Calculated properties

Q: What does HSE06 give for MgPdGeO4 (space group Imma)?
A: The calculated smallest valence-to-conduction band separation at the same k-point is 2.82 eV.